Simulation summary

## rhombohedral LiCa3RuO6 (space group R-3c, no. 167), T = 300 K
r²SCAN results
frequency below which phonons contribute 50% of κL: 70 cm⁻¹
frequency below which phonons contribute 90% of κL: 214 cm⁻¹